First-principles data

## thermal ALD of Rh on Rh(111) from [RhCl(CO)2]2, then AlH3(N(CH3)3), doses: 10 Pa for 2 s then 100 Pa for 10 s, with 5 s purges
a mean-field microkinetic model on r2SCAN+rVV10//rev-vdW-DF2 (worse than guessing on published processes) results
remark: this model missed its lab check; the model has no sink for the precursor's carbon, so any that stays limits growth; some by-products' volatility is assumed; saturation is unsure, as dense layers rebuild the surface; the slab's lower magnetic state isn't used; no growth of Rh, with solid AlN favoured; that may be false, as this functional puts deposition too far uphill; not yet steady
net growth per cycle (GPC) of Rh at 100 °C: 0.074 atoms/nm²